Simulation summary

Cs4IrO5 [I4] by DFT (r2SCAN) -> theoretical least direct gap 1.24 eV, theoretical band gap with spin-orbit coupling 0.88 eV
RaAsH [R3m, rhombohedral] by r²SCAN+rVV10 shifted to the HSE06 gap -> refractive index at long wavelengths 2.45, electronic permittivity 6.01, refractive index at 589 nm 2.92, birefringence at long wavelengths 0.116, birefringence at 589 nm 0.288, onset of direct absorption at 1 per μm 1.90 eV
In₂TaNb₂S₆ [R32, rhombohedral] by r²SCAN+rVV10 -> resistivity times mean free path along worst axis 449 ×10⁻¹⁶ Ω m²
Ni₂Cu₂Zn [C2/m, monoclinic] by DFT (r2SCAN) -> bulk modulus 178 GPa